* Cd₆HgS₇ in R3m, #160: r²SCAN formation energy from the elements -0.71 eV atom⁻¹
* LuNi₂Si₃ in I4/mmm, #139, lattice fixed to that of ScNi₂Si₃: r²SCAN average DOS within approximately ±0.4 eV of the Fermi level 0.427 states/eV per atom
* LiLaS2 in R-3m: MACE-MPA-0+D3(BJ) (machine-learned potential) elastic modulus C44 23.77 GPa, VRH Poisson's ratio 0.279, speed of sound (longitudinal, polycrystalline) 4.426 km s⁻¹, polycrystalline transverse sound velocity 2.451 km s⁻¹, elastic Debye temperature θD 290.4 K
* CH₇N₇O₄ in Pc, #7, pressurized to 1.5 GPa: HSE06+D3 distance from nitrogen to the furthest atom in its first coordination sphere 1.359 Å, volumetric change -6.732 %
* EuCa₆ in R3̄, #148, +1.2% equibiaxial strain in (0001): HSE06 computed bandgap energy 0.00 eV
* IF₅ in Cmc2₁, #36, +3% equibiaxial strain in (001): DD-r2SCANH computed bandgap energy 9.69 eV
* Sn₃TaTeSe₇ in Pm, #6: rVV10 average DOS within approximately ±0.4 eV of the Fermi level 0.374 states/eV per atom
* H₂Ca₂O₃ in P3̄m1, #164, [112̄0] axis strained uniaxially by +0.8%: rev-vdW-DF2 (remark: doubtful) hole effective mass (harmonic mean over directions) 1.412 m0
* Sc4Pd2AgIn in R-3m, +1% biaxial strain in the (11-20) plane, other dimensions held: PBEsol computed bandgap energy 0.00 eV
* ordered Hg₀.₂₅Zn₀.₇₅Se in P4̄m2, #115: HSEsol V/N 23.7 Å^3/atom
* Ir3Co4Pt in P4mm: r²SCAN average DOS within approximately ±0.2 eV of the Fermi level 1.125 states/eV per atom, spin polarisation of the electronic states near the Fermi level -21.74 %, largest single-site spin moment (m_max) 2.055 Bohr magnetons
* Nb₂WMoSe₈ in Pmm2, #25, [100] axis strained uniaxially by +2.25%: optB88-vdW V/N 22.6 Å^3/atom
* CaPdO₃ in P6₃mc, #186, lattice fixed to that of CaNiO₃: GW (G0W0@r2SCAN) computed bandgap energy 2.91 eV
* Cd₂CrAl₃O₈ in R3̄m, #166: PBEsol0 computed bandgap energy 4.69 eV
* Ni₃Se₂ in Cmcm, #63: PBEsol average DOS within approximately ±0.2 eV of the Fermi level 0.793 states/eV per atom
* Ti₃Mo₅ in Im3̄m, #229: r²SCAN bulk modulus K 204 GPa
* SrGa2 in P6/mmm: r²SCAN average DOS within approximately ±0.2 eV of the Fermi level 0.383 states/eV per atom, average band velocity magnitude at EF 6.098 10⁵ m/s
* SrAu₄Bi₄ in I4/m, #87: r²SCAN formation energy from the elements -0.25 eV atom⁻¹
* Ta3Sn in Pm-3n: r2SCAN-L computed bandgap energy 0.00 eV; vs expt.: band gap = 0 eV (A15, a metal, no gap)
* ordered Cs₀.₇₅Rb₀.₂₅F in Im3̄m, #229: HSE06@PBE computed bandgap energy 8.30 eV
* TaNbRuCo₃ in R3m, #160, +2.4% equibiaxial strain in (112̄0): SCAN+rVV10 average DOS within approximately ±0.2 eV of the Fermi level 0.889 states/eV per atom, spin polarisation of the electronic states near the Fermi level 4.72 %, largest single-site spin moment (m_max) 1.524 Bohr magnetons
* Al4PAsBiSb in Pm: vdW-DF3-opt2 hole effective mass (harmonic mean over directions) 0.135 m0
* Al₄ZrTi₂O₁₂ in R3̄, #148, [112̄0] axis strained uniaxially by -1.5%: rigid-ion Morse (force field) strain energy 2.160 meV atom⁻¹, σ_uniaxial (tensile > 0) -4.746 GPa
* CaMnAlIn2 in P4/mmm: r²SCAN (remark: not the ground state; doubtful; without LO-TO splitting) highest optical phonon frequency at Γ 451 cm⁻¹